In the lab, La3Al (Pm-3m) shows a = 5.093 Å (Cu3Au type). Calculations on La3Al in Pm-3m with DFT (PBEsol) yield a lattice parameter a of 4.882 Å.

Calculations on Cl_Se in Hg1 S1 Se1 Zn1 in Pmm2 (doped with 25% chlorine and biaxially strained by +3% in the (001) plane (tetragonal {001})) with r2SCAN+D3(BJ) yield a calculated maximum bandgap in the neighbourhood of the Fermi energy of 0.517 eV and a calculated energy gap between occupied and unoccupied states of 0.000 eV.